Simulation summary

With RPBE ΔSCF on r²SCAN+rVV10 geometries, we obtain for a surface Ni atom (bonded to 4 Si, and to N of the adsorbate; level with the adsorbate-free surface's top heavy atom) beside adsorbed atomic N on clean (010) face of orthorhombic NiSi (Pnma, shortest axis b) (areal coverage of 0.89 per square nanometer) (remark: its lab check passed, but had no case like this; the thin slab distorts; the surface is metastable, as it has a lower form; its calibration, in a metal, may not carry over) an EB(Ni 2p3/2) (EF = 0, calibrated to one experimental line) of 852.71 eV.
With RPBE ΔSCF on r²SCAN+rVV10 geometries, we obtain for a surface Ni atom (bonded to 6 Al and 4 Ni, and to Cl of the adsorbate; 0.1 Å below the adsorbate-free surface's top heavy atom) beside reacted SiMe2Cl2 (split into C2H6ClSi (on Al and Ni) and Cl (on Al and Ni)) on bare NiAl(110) (coverage 1.08 per nm²) (remark: its lab check passed, but had no case like this; other products may be lower) an EB(Ni 2p3/2) (EF = 0, calibrated to one experimental line) of 852.50 eV and a binding energy offset of the nickel 2p3/2 photoemission peak from the substrate's own peak of -0.38 eV.